Crystal & Space group & Case & Functional & Remark & net spin moment [μB/atom] & observed \\
\hline
CoAl & - & (110) film, about 10 Å thick, with Pt for the outermost Al & DFT-PBE & - & 0.48 & - \\
Heusler SnFeRu$_{2}$ & - & - & WC & - & 1.02 & saturation moment per atom 0.825 μB (Heusler, 77 K, in a field of 7 kOe) \\
alpha-VSr$_{2}$O$_{4}$(001) surface & - & 12.6 Å film & DFT-PBEsol & - & 0.11 & - \\
AlFeP₂S₆ & - & isolated sheet & RPBE & - & 0.30 & - \\
La2ScFeO6 & P-6m2 & - & r2SCAN+rVV10 & not the ground state & 0.50 & - \\
Fe3CoB2 & Fmm2 & (110) surface, 7.2 Å film & DFT-r2SCAN & - & 1.47 & - \\
vanadium nickel phosphide VNiP & F-43m, No. 216 & (110) slab, 9.5 Å film & DFT-PBEsol & - & 0.47 & - \\
Mo$_{2}$VGeSi$_{5}$(010) surface & Cm, No. 8 & 9.0 Å film & DFT (LDA) & - & 0.02 & - \\